formula	space group	method	remark	result
RuNiGe	P63/mmc	PET-OMat-S (machine-learned potential)	-	frequency of the lowest Γ-point optical mode (negative values denote imaginary frequencies) -107.1 cm-1
SrCaTi2O6	P4/mmm	SCAN	doubtful: it includes the strain energy of another functional's geometry	ΔHf -3.5 eV per atom
InGa2AlS6	R3	MACE-MPA-0 (machine-learned potential)	-	frequency of the lowest Γ-point optical mode (negative values denote imaginary frequencies) 62.66 cm-1
TlAlH4	I4/mcm	r2SCAN0	-	computed band gap 1.5 eV